crystal & symmetry & case & theory & remark & result \\
\hline
ruthenium & P6$_3$/mmc & relaxed (0001)[1$\bar{1}$00] shear, constant hydrostatic P = 8 GPa, stress and strain measured from the pressurized state & DFT-r2SCAN & - & volume change (at 1.4% shear strain) 0.0 %; volume change (at 3.5% shear strain) 0.1 %; volume change (at 7% shear strain) 0.3 %; volume change (at 10.5% shear strain) 0.6 %; volume change (at 12.2% shear strain) 0.8 %; volume change (at 14% shear strain) 1.0 % \\
amorphous SiO$_2$ with 4.1 OH/nm² & - & band of the O-H stretch of weakly hydrogen-bonded OH bonded to Si (3 modes per cell) at the reacting site after the step O-H* + HfCl4 → O-HfCl3* + HCl, lateral cell size 1.5 nm² & r2SCAN+rVV10 & such values missed their lab check in r2SCAN+rVV10; one small patch, and a learned potential made the glass; the product may have lower forms & harmonic wavenumber (intensity-weighted mean) 3738 cm-1; harmonic wavenumber with D in place of H 2722 cm-1 \\
gaseous MoO2(OMe)2 & - & name: dimethoxodioxomolybdenum & ωB97X-D3(BJ) & - & Hirshfeld charge on the Mo atom 1.00 e; Hirshfeld charge on each lone O on the central Mo -0.37 e; Hirshfeld charge on each methoxo ligand -0.13 e \\
otherwise H-terminated Si(110) & - & reaction Ge2H6(g) → Ge2H5* + H* (dissociative adsorption) at two bonded surface atoms (bare Si and bare Si), 1.25 nm² slab cell & transition-state theory on rev-vdW-DF2//r2SCAN+rVV10 & r2SCAN+rVV10 missed its lab check on barriers & log10 of the rate of crossing the barrier in s⁻¹ (from the gas at 1 Torr, per free site, 400 °C) 3.1; log10 of the rate of crossing the barrier in s⁻¹ (from the gas at 1 Torr, per free site, 600 °C) 2.8; log10 of the rate of crossing the barrier in s⁻¹ (from the gas at 1 Torr, per free site, 800 °C) 2.7; log10 of the rate of crossing the barrier in s⁻¹ (from the gas at 1 Torr, per free site, 1000 °C) 2.7; log10 of the rate constant of crossing the barrier in s⁻¹ (from the adsorbed state, 400 °C) 10.9; log10 of the rate constant of crossing the barrier in s⁻¹ (from the adsorbed state, 600 °C) 11.4 \\
complex of a Ga vacancy and added H near the a-SiO$_2$/a-InGaZnO$_4$ heterointerface & - & in the amorphous InGaZnO$_4$, 2.6 Å away from interface 1 & DFT-HSE06 & one site in one model; this method missed its lab check & isotropic O-17 hyperfine coupling of the atom with the most spin (charge state -1) -46.7 MHz \\
an α-In2Se3-type monolayer of Ga2S3 & - & at +4% biaxial strain, in a form with sixfold metals and the middle anion centred (AbCaB), on the polar form's lattice & HSE06 on r2SCAN+rVV10 geometries & not checked against measurements & energy relative to the polar form 691.50 meV per 5-atom cell \\
Co_2 on single-layer MoSe$_2$ & - & not reacted with the substrate & r2SCAN+rVV10 & this method missed its lab check; an atom lies within the surface; rests on an intact structure that is metastable against reacting with the surface; the flat form isn't level & energy of the heaped or upright form less the flat-lying form 0.50 eV \\
single silicon atom on a suspended graphene membrane with one carbon atom missing & - & - & transition-state theory on r2SCAN+rVV10 & not checked against measurements; only between two bound sites, not for getting free; rough, by a factor of ten or more; no tunnelling & log10 of the rate of crossing the barrier through the sheet in s⁻¹ (from where it lands, 25 °C) 0.4; log10 of the prefactor for crossing the barrier through the sheet in s⁻¹ (from where it lands, 25 °C) 12.6; log10 of the rate of crossing the barrier through the sheet in s⁻¹ (from where it lands, 400 °C) 7.3; log10 of the prefactor for crossing the barrier through the sheet in s⁻¹ (from where it lands, 400 °C) 12.7 \\